First-principles data

crystal  symmetry  method  remark  result
Sc2FeCuCo4C2  I4/mmm  SevenNet-l3i5 (machine-learned potential)  -  bulk modulus 157 GPa
Hg₂ZnSe₃  Imm2  DFT-r2SCAN  doubtful: two programs disagree under PBEsol  average volume per atom 27.0 Å3/atom